Calculated properties

1. Co (P63/mmc), uniaxial tension along [0001] superimposed on a constant hydrostatic pressure of 8 GPa, other stress components relaxed, stress and strain relative to the hydrostatic state: DFT (PBEsol) (remark: past the first instability in PBEsol) enthalpy per atom at 12.5% tensile strain relative to zero strain 170.3 meV per atom, enthalpy per atom at 15% tensile strain relative to zero strain 231.4 meV per atom, enthalpy per atom at 17.5% tensile strain relative to zero strain 296.9 meV per atom, enthalpy per atom at 20% tensile strain relative to zero strain 365.3 meV per atom, enthalpy per atom at 22.5% tensile strain relative to zero strain 435.3 meV per atom, enthalpy per atom at 25% tensile strain relative to zero strain 506.2 meV per atom
2. the reaction HCOOH* → HCOO* + H* on Ru(0001) precovered with 5.9 O per nm², 1.02 nm² cell: harmonic transition-state theory on r2SCAN+rVV10//rev-vdW-DF2 (remark: the same calculation in rev-vdW-DF2 missed its lab check on clean surfaces' barriers; any barrier to entering the layer is left out) log10 of the reactive sticking coefficient at 300 °C, neglecting site blocking by the layer 0.0
3. the product complex of the gas-phase reaction CoCp2 + SiF(OSiH3)3 → CoCpF + Si(OSiH3)3(cyclo[CHCHCHCHCH]), doublet; second reactant: a molecular model of a fluoride; surface modeled: silica: PW6B95-D3(BJ)//ωB97X-D3(BJ) (remark: not checked against measurements) H − H(separated reactants) at 298 K 139.1 kJ mol⁻¹
4. Zn solute at a Σ27 [1-10](115) symmetric tilt GB in FCC Cu, Cu-site substitution at the site of greatest compression, GB area per solute 1.00 nm²: DFT (r2SCAN) (remark: this method missed its lab check) segregation energy from substitutional solution in bulk copper (negative when the solute is bound) 0.06 eV
5. 4H-SiC, Ir-on-Si substitution, 4H polytype, charge -1, spin 1, on the hexagonal site of Si, about Cs symmetry, nucleus: Si with 4 C at 1.85 to 1.90 Å, 3.08 Å from the atom with the most spin, mean of 2 alike: DD-PBE0 on HSE06 geometries (remark: the ground state is unsure; the isotropic part lacks core polarization) A_iso(²⁹Si) -10.7 MHz, ²⁹Si anisotropic hyperfine parameter b (with A∥ = a + 2b) -0.45 MHz
6. amorphous InZnO_x (In/Zn = 5/1), O atom (bonded to 2 In and 1 Zn; 3.30 Å from the defect) at interstitial H (charge -1; as H on metal; nearest metals In at 1.9 Å, In at 2.0 Å, In at 2.8 Å, Zn at 3.0 Å and In at 3.2 Å): DFT (r2SCAN) (remark: such values missed their lab check; a learned potential made the glass; usually not the lowest form at this charge; includes a lasting rearrangement of the glass) C_Q (e²qQ/h) of ¹⁷O 6.37 MHz, EFG tensor asymmetry 0.58
7. reaction Si2H6* → 2 SiH3* on Si-terminated tetragonal MoSi2(112) precovered with 2.4 (CH3)3CN per nm², slab cell with a surface area of 1.65 nm²: optB88-vdW//rev-vdW-DF2 (remark: not checked against measurements) surface reaction energy ΔE, each adsorbate in its own cell -0.65 eV
8. clean anatase TiO2(101), surface Ti atom (bonded to 5 O, and to N of the adsorbate; 0.7 Å below the adsorbate-free surface's top heavy atom) beside intact adsorbed N2H4, 0.86 nm⁻² coverage: r2SCAN on r2SCAN+rVV10 geometries (remark: less sure, as electrons probably drifted into a level that the hole pulls down) q_Bader(Ti) with the core hole (hole charge included) 2.06 e
9. clean C54-TiSi2(001), C atom (bonded to H and 2 C, and to Ti of the surface; one of 4 alike) of intact adsorbed HfCp(NMe2)3, 0.64 nm⁻² coverage: r2SCAN on r2SCAN+rVV10 geometries (remark: the thin slab distorts; the surface is metastable, as it has a lower form; partly dissociated, with a bond stretched by over 18%; at best metastable, as a reacted form is lower) ground-state q_Bader(C) -0.21 e, q_Bader(C) with the core hole (hole charge included) -1.29 e, increase in the adsorbate's Bader electron population with the core hole (an overestimate of the charge transfer) 0.73, initial-state ΔBE(C 1s) range across like atoms (max − min) 0.05 eV
10. decomposition of SiHCl3* to SiHCl2* + Cl* over silicon-terminated NbSi2(10-12) with preadsorbed fluorine (16.3 atoms/nm²), slab cell with a surface area of 1.53 nm²: rev-vdW-DF2 (remark: not checked against measurements; the surface itself rearranges; the layer rearranges into a higher form than its reference, and a lower one may exist; an adsorbed state may be short-lived; the layer has a lower arrangement that the search missed; may include a further rebuilding of the surface) surface reaction energy ΔE, each adsorbate in its own cell 1.56 eV
11. rock-salt MgO, Ti–H defect pair (Ti_{Mg}–H_{i}), charge 0, spin 1/2, about Cs symmetry, nucleus: Ti with 1 H at 1.62 Å and 6 O at 2.15 to 2.18 Å, part of the defect and with the most spin: hybrid DFT (HSE06) (remark: transition-metal guests' couplings missed their lab check; much of the isotropic part may be the PAW potential's error; the orbital term is left out, and may be large) isotropic hyperfine parameter a for ⁴⁷Ti 45.5 MHz
12. antimony-doped R3m InGaZnO4 with a dopant concentration of 1.4×10²¹ cm⁻³ (11.1% of the zinc sites), crystal with separate Ga and Zn layers, neutral dopants in a periodic supercell, undoped r2SCAN lattice parameters, Cs site symmetry, without SOC: DFT (r2SCAN) (remark: not checked against measurements; another form is close in energy, and other methods may prefer it) rigid-band Fermi level above the CBM of the pristine host at the same electron density 1.338 eV, density of states at the Fermi energy for a rigid-band model of the pristine host with equal electron density 2.1e+21 per eV per cm³
13. the reaction Cu(P(CH3)3)(acac)* → Cu(acac)* + P(CH3)3* on Al-terminated θ-CuAl2(001) precovered with 5.5 C2H5 per nm², 1.83 nm² cell, acac: acetylacetonate: optB88-vdW//rev-vdW-DF2 (remark: the same calculation in rev-vdW-DF2 missed its lab check on clean surfaces' barriers; the surface itself rearranges; an adsorbed state may be short-lived; it may split as it lands; the layer rearranges into a higher form than its reference, and a lower one may exist; a lower path, on which other bonds change too, may exist) energy barrier for the surface reaction from the adsorbed initial state 0.68 eV
14. amorphous In-Ga-Zn oxide (In:Ga:Zn = 1:1:4), O atom (bonded to 1 In and 3 Zn; 2.87 Å from the defect) at interstitial H (charge -1; as a hydroxyl; nearest metals Zn at 2.5 Å, Zn at 2.7 Å, Zn at 2.8 Å, Zn at 2.8 Å and Ga at 3.0 Å): HSE06 on r2SCAN geometries (remark: such values missed their lab check; a learned potential made the glass; metals trap two of the electrons, and in HSE06 such forms are almost never as stable as charge +1) C_Q (e²qQ/h) of ¹⁷O -2.04 MHz
15. ZrSiO4 (I41/amd), oxygen–silicon divacancy (V_{O}–V_{Si}), charge -1, spin 1/2, about C1 symmetry, nucleus: O with 1 Si at 1.62 Å and 2 Zr at 2.27 to 2.28 Å, 2.23 Å from the atom with the most spin: DD-PBE0 on HSE06 geometries (remark: this charge is never the stable one) a_iso(¹⁷O) -74.9 MHz, ¹⁷O anisotropic HFCC A_aniso (A∥ = A_iso + 2A_aniso) -13.3 MHz, ¹⁷O CQ -3.83 MHz, Voronoi spin population of the atom 0.080 electrons
16. ordered Mg0.75Cd0.25Te (P-43m), Ti-on-Mg substitution, atomically ordered alloy: r2SCAN+rVV10 with HSE06 band edges (remark: this method missed its lab check) most positive stable charge 2 e, minimum stable charge state 0.00 e
17. luzonite-type Ga0.75Al0.25As, Mo-on-Al substitution, atomically ordered alloy: r2SCAN with HSE06 band edges (remark: such peaks were too low in GaN) luminescence peak if a centre of charge 0 captures a hole radiatively 0.89 eV
18. gaseous tBuCl, name: tert-butyl chloride: binary-encounter-Bethe (BEB) theory on G0W0 levels//ωB97X-D3(BJ) (remark: this method missed its lab check) σ_max (total electron-impact ionization) 15.0 Å²
19. clean Si(001)-(2×1) surface, band of the bend of SiH bonded to B, two Si and Sn (2 modes per cell) at the reacting site after the step BH3(g) → BH2* + H* (at the two atoms of one dimer (bare Si and bare Sn)), 2.4 nm² per periodic cell: rev-vdW-DF2 (remark: not checked against measurements; the product may have lower forms) IR intensity per cell with the field normal to the surface 0.7 km/mol
20. C (Fd-3m), Be on C's site next to Mg on C's site, charge 0, spin 1, about C3v symmetry, nucleus: C with 4 C at 1.49 to 1.55 Å, 1.49 Å from the atom with the most spin, mean of 3 alike: PBEsol on HSE06 geometries A_iso(¹³C) -5.79 MHz, axial component b of the carbon-13 hyperfine tensor (A∥ = a + 2b) 0.80 MHz, Voronoi spin population of the atom 0.004 electrons
21. a Si vacancy near the interface of SiO2 on Si0.75Ge0.25(001) strained to Si, 7.8 Å into the Si0.75Ge0.25 from interface 1, at a site bonded to 1 Ge + 3 Si: hybrid DFT (HSE06) (remark: one site in one model; one charge is only metastable; this method missed its lab check; includes rebonding) defect transition level above the valence band of Si0.75Ge0.25 for charge +1 → 0, without lattice relaxation after the transition -0.01 eV, E(q = 0, geometry of q = +1) − E(q = 0, relaxed geometry) 0.15 eV, defect transition level above the valence band of Si0.75Ge0.25 for charge 0 → +1, without lattice relaxation after the transition -0.37 eV, E(q = +1, geometry of q = 0) − E(q = +1, relaxed geometry) 0.21 eV, mass-weighted displacement ΔQ between charge states +1 and 0 3.7 amu^½ Å
22. gaseous RuH(PF3)4, name: hydridotetrakis(trifluorophosphine)ruthenium: binary-encounter-Bethe (BEB) theory on G0W0 levels//ωB97X-D3(BJ) (remark: not checked against measurements) ionization rate constant Kiz for Maxwellian electrons at Te = 2 eV 4.2e-16 m³/s, ionization rate constant Kiz for Maxwellian electrons at Te = 3 eV 3.3e-15 m³/s, ionization rate constant Kiz for Maxwellian electrons at Te = 5 eV 2.4e-14 m³/s, ionization rate constant Kiz for Maxwellian electrons at Te = 10 eV 1.5e-13 m³/s
23. fluorinated monoclinic HfO2(001), with 7.6 bridging F per nm², then modified (O replaced by 2 F: 0.9 per nm²), recoil ejection of HfF from the surface, kick along the outward normal to the group HfF as a whole, which has 3 Hf-O and 3 Hf-F bonds to the surface and whose Hf lies 1.70 Å below the highest atom, 1.06 nm² cell at 0 K: DFT (r2SCAN) mean Hf–O anchoring bond length, pre-kick 2.19 Å, mean Hf–F anchoring bond length, pre-kick 2.09 Å, Hf-F interatomic distance within the group, before the kick 1.90 Å, Σq_Bader of the group before the kick 2.07 e, pre-kick Bader charge of the kicked Hf 2.74 e, average QTAIM charge of the F atoms directly bonded to it before the impulse -0.73 e
24. shorted capacitor of monoclinic (P21/c) ZrO2 (001) between O-ended IrO2(100) electrodes, 8 cation planes thick, clamped to the polar phase's lattice, twofold axis a along the polar phase's long axis, rutile IrO2 strained to fit the film, single domain: r2SCAN+rVV10 (remark: the same calculation in HSE06 missed its lab check; an electrode reconstructed) average electron Schottky barrier of the top and bottom interfaces 2.08 eV, hole Schottky barrier φp (top and bottom interface average) 2.10 eV
25. amorphous indium gallium zinc oxide with an atomic ratio of In:Ga:Zn = 3:1:1, Zn atom (bonded to 4 O; 2.29 Å from the defect) at an O vacancy holding one H (charge +1; as H on metal; the missing O was bonded to 2 In and 2 Zn; nearest metals Zn at 1.5 Å, In at 2.2 Å, In at 2.3 Å, Zn at 2.3 Å and Zn at 3.4 Å): DFT (r2SCAN) (remark: not checked against measurements; a learned potential made the glass; without the cell's charged background, about 0.2 eV higher per unit of positive charge; with the core hole its sign may differ) ΔEB(Zn 1s, initial state) with respect to the pristine-film Zn average 0.15 eV, change in the atom's initial-state Zn 1s binding energy on introducing the defect -0.17 eV
26. amorphous indium gallium zinc oxide with an atomic ratio of In:Ga:Zn = 2:3:1, O atom (bonded to 1 In and 2 Ga at 1.85 to 2.22 Å), defect-free, melt-quenched sample 8: LAK on r2SCAN geometries (remark: such values missed their lab check; a learned potential made the glass) C_Q (e²qQ/h) of ¹⁷O 4.17 MHz
27. ZrSi2 (zirconium silicide) (Cmcm), vacancy-assisted Pd migration, substitutional on the Zr site, bound to V_Zr, lattice parameters c < a < b: DFT (r2SCAN) QB(Pd, TS) from Bader charge analysis -1.03 e, local magnetic moment on Pd in the transition state 0 μ_B, transition-state relaxation volume 5.3 Å3, shortest Pd-Si interatomic distance at the saddle point 2.27 Å, shortest Pd-Zr interatomic distance at the saddle point 2.93 Å
28. α-In2Se3-like In2S3 homobilayer in AbBcA BaCcB registry (bottom layer tetrahedral side down, top layer tetrahedral side up), under +2% biaxial strain, stacking listed bottom to top, anions in uppercase: rev-vdW-DF2 (remark: not checked against measurements) calculated E_gap 0.66 eV
29. amorphous In-Ga-Zn oxide (In:Ga:Zn = 2:1:2), O atom (bonded to 2 In, 1 Ga and 1 Zn; 3.31 Å from the defect) at an O vacancy (charge +2; the missing O was bonded to 2 In, 1 Ga and 1 Zn; nearest metals Ga at 1.6 Å, Zn at 2.1 Å, In at 2.6 Å, In at 2.8 Å and Zn at 3.4 Å): DFT (r2SCAN) (remark: such values missed their lab check; a learned potential made the glass) C_Q (e²qQ/h) of ¹⁷O -3.49 MHz, EFG tensor asymmetry 0.53
30. wet-etch step in which aqueous HF2⁻ breaks the Hf-O bond of the HfO2 cluster model Hf(OH)3-OHf(OH)3, microsolvated by 6 extra waters, 1 mol/L etchant, metal binds the entering ligand first: PBE0-D3(BJ)/SMD//B3LYP-D4 (remark: this method missed its lab check; includes the metal's uptake of water; the metal may hold too few waters; forms with a further bridge, which can be much lower, were left out) ΔG of the reactant complex vs. separated reactants (25 °C) -104.3 kJ mol⁻¹, free energy of the Hf–F bond-forming transition state TS1 relative to the isolated reactants at 25 °C -66.4 kJ mol⁻¹, free energy of intermediate 1 (bond not yet cleaved, new ligand other than water bound to the metal) at 25 °C with respect to the separated reactants -124.1 kJ mol⁻¹, Gibbs free energy of TS2 (Hf–F bond formation) relative to the separated reactants at 25 °C -96.9 kJ mol⁻¹, Gibbs free energy of the second intermediate (bond intact, new non-water ligand on the metal) relative to the separated reactants at 25 °C -158.3 kJ mol⁻¹, Gibbs free energy of TS3 (Hf-O bond cleavage) relative to the separated reactants at 25 °C -99.7 kJ mol⁻¹
31. pre-reactive complex for the protonolysis reaction Rh(NH2)2Cl + NH3 → Rh(NH2)3 + HCl in the gas phase, spin singlet: ωB97M-V//ωB97X-D3(BJ) (remark: not checked against measurements) H − H(separated reactants) at 298 K -70.9 kJ mol⁻¹
32. Aurivillius-phase Ta2Bi2SrO9 (Cmc21), Ru-on-Bi substitution, Δμi = 0 for all elements, relative to the elemental phases: hybrid DFT (HSE06) (remark: a hybrid suits this metal reservoir poorly; not checked against measurements) defect formation energy at the valence band maximum (q = 0) 2.18 eV, defect formation energy at the valence band maximum (q = -1) 5.16 eV